Simulation summary

| Formula | Space group | Method | a [Å] | b lattice parameter [Å] | Unit-cell edge length c [Å] |
|---|---|---|---|---|---|
| intermetallic Pd7Cu3 | C2/m, no. 12 | DFT-r2SCAN | 13.87 | 3.815 | 5.396 |